DFT results

Crystal, Space group, Case, Functional, Remark, Result
monoclinic In2Ga3As3Sb2, Cm, "As-site Ge (site 1 of 3), 1 of 9 replaced", HSE06 hybrid DFT, doubtful, ΔE_sub 1.25 eV
BiSeO, I4/mmm, "S substituting for Se, 1 in 10", HSE12s, -, computed largest spacing between adjacent energy levels near the Fermi level 1.084 eV; computed electronic gap between occupied and empty levels 1.084 eV
GeP (germanium phosphide), -, "P-site As in a sheet, 1 of 18 replaced", r2SCAN meta-GGA, -, lattice parameter a 3.640 angstrom; vertical height h between the lowest and highest atoms 4.674 angstrom; average distance from the dopant site to its 3 nearest neighbors 2.435 angstrom; per-atom area change ΔA/A_0 0.448 %
hexagonal Sc3Zn4Si2, P-62m, -, HSE06 hybrid DFT, -, single-crystal elastic constant C33 180.0 GPa; single-crystal elastic constant C44 95.89 GPa; ν_H 0.184; longitudinal sound speed in the polycrystalline material 6.358 km/s; v_t (polycrystal) 3.957 km/s; Debye temperature Θ_D from the average sound velocity 508.0 K
LaPrLi2In10, I4/mmm, -, GGA-PBEsol, -, net spin moment 0.17 μ_B/atom
Y5Pd4In, P4/mmm, "(110) surface, 9.9 Å film", HSE06 hybrid DFT, doubtful, density of states within about 0.2 eV of the Fermi energy 0.561 states/eV per atom
monoclinic Sr2AlGeP, P21/m, "(0 1 0) facet, 16.9 Å thick layer", r2SCAN meta-GGA, -, EA 2.89 eV
monoclinic CsRbAg6Se4, Cm, -, PET-OMat-S (machine-learned potential), -, bulk elastic modulus 26 GPa
CdHg7S3Te5, P1, "neutral S vacancy (site 2 of 3), 32-atom cell, from the pure elements", PET-MAD-S 1.6 (machine-learned potential), -, energy of formation 1.11 eV
rhombohedral Y4N3, R-3m, "(11-20) facet, 5.2 Å thick layer", HSE06 hybrid DFT, -, computed band gap E_g 0.00 eV
rock-salt ScN, Fm-3m, "Re substituting for Sc, 3.7% Re", GGA-PBEsol, -, lattice parameter a 4.448 angstrom; average distance from the dopant site to its 6 nearest neighbors 2.153 angstrom; relative change in volume per atom -1.169 %
tetragonal CaFe2Si2, I4/mmm, "(1 0 1) facet, 10.8 Å thick layer", DFT-LDA, -, computed band gap E_g 0.00 eV
tetragonal Fe4Rh5Zn, P4/mmm, "(1 1 0) facet, 8.4 Å thick layer", r²SCAN+rVV10, -, work function Φ 4.87 eV
tetragonal YbNi2P2, I4/mmm, "(1 0 0) facet, 7.7 Å thick layer", r²SCAN+rVV10, -, work function Φ 4.03 eV
tetragonal ordered Mg0.5Zn0.5O, I41/amd, "(0 0 1) facet, 6.4 Å thick layer", r2SCAN meta-GGA, -, valence band maximum below the vacuum level 4.58 eV
orthorhombic Rb3TaSe2Po2, Fmm2, -, GGA-PBEsol, without LO-TO splitting, highest optical phonon frequency at Γ 280 1/cm